Within v2-sregTM, Bi substituting for Se (site 1 of 4) in W2CrSe4Te2 (P3m1) (1 in 16) (remark: doubtful: the moment doesn't fit the electron count, so bands are partly filled on this k-mesh) is found to have a calculated gap between the highest occupied and lowest unoccupied levels of 0.000 eV.

Within HSE06, a neutral Sn vacancy (site 2 of 2) in K3AuSn4 (Pmmn) (32-atom cell) is found to have a calculated gap between the highest occupied and lowest unoccupied levels of 0.000 eV and a largest single-site spin moment (m_max) of 0.000 μ_B.

A neutral antimony vacancy (VSb) (next to 4 Ga) in Al2Ga5As5Sb2 (Cm) (supercell of 42 atoms) was studied in HSE06, where its calculated gap between the highest occupied and lowest unoccupied levels equals 0.000 eV and its largest single-site spin moment (m_max) equals 0.102 μ_B.

Within vdW-DF-C09, Sn2Pb3Se4Te (Cm) (remark: doubtful: the cell's symmetry or starting geometry may have kept it from a lower structure) is found to have a calculated gap between the highest occupied and lowest unoccupied levels of 0.162 eV.

Bismuth replacing titanium (BiTi) in InTi3N (R-3m) (on 1 of 21 sublattice sites) was studied in GAM, where its calculated gap between the highest occupied and lowest unoccupied levels equals 0.000 eV.

Indium replacing tin (InSn) in SnMgSb2 (I-42d) (on 1 of 10 sublattice sites) was studied in HSE06, where its calculated gap between the highest occupied and lowest unoccupied levels equals 0.000 eV.

Oxygen replacing fluorine (OF) in alpha-cristobalite beryllium difluoride (on 1 of 16 sublattice sites) was studied in GW (G₀W₀@r2SCAN), where its calculated gap between the highest occupied and lowest unoccupied levels equals 7.253 eV.

Al2Ta3C (P4132) was studied in r2SCAN+D3(BJ), where its calculated gap between the highest occupied and lowest unoccupied levels equals 0.000 eV.

Within PBEsol, Ru2Y5O12 (C2/m) is found to have a calculated gap between the highest occupied and lowest unoccupied levels of 0.020 eV.

A neutral magnesium vacancy (VMg) (site 1 of 4) in ZnCdMg2O4 (Pm) (supercell of 32 atoms) was studied in HSE06, where its calculated gap between the highest occupied and lowest unoccupied levels equals 1.111 eV, its net μ_spin per cell equals 2 μ_B and its largest single-site spin moment (m_max) equals 0.641 μ_B.

Zn substituting for In (site 2 of 4) in In7P5As2 (I-4m2) (1 in 14) was studied in rev-vdW-DF2, where its calculated gap between the highest occupied and lowest unoccupied levels equals 0.000 eV.

Hg5CdSTe5 (Cm) was studied in r2SCAN, where its calculated gap between the highest occupied and lowest unoccupied levels equals 0.000 eV.